First-principles data

formula & space group & theory & remark & formation energy referenced to the I4mm phases of Pb$_{4}$SnSe$_{3}$Te$_{2}$ and Pb$_{4}$SnS$_{3}$Te$_{2}$ [meV/atom] \\
\hline
Pb8Sn2Se3S3Te4 & Amm2 & r2SCAN meta-GGA & doubtful: the cell and its end members may not have kept one structure & 5.443 \\